Simulation summary

Within HSE12s, ZrCuAg2 (I-4m2, no. 119) is found to have a calculated band gap of 0.00 eV. Within PBE0, Zn6SSe2Te3 (P3m1) is found to have a calculated band gap of 2.08 eV. Al2Ga3N3O3 (Pmm2, no. 25) was studied in HSE06, where its calculated band gap equals 3.91 eV. Cs2I5Cl (R-3m, no. 166) was studied in HSE06, where its calculated band gap equals 2.39 eV. Within PBEsol, VZrSnSe6 (R3, no. 146) is found to have a calculated band gap of 0.00 eV. Within HSE06, Ti2Ru3In (P4/mmm, no. 123) is found to have a calculated band gap of 0.00 eV. Within PBEsol+DMFT, TiSTe (R-3m, no. 166) is found to have a calculated band gap of 0.00 eV. NaCaBi (F-43m) was studied in HSE06, where its calculated band gap equals 1.54 eV.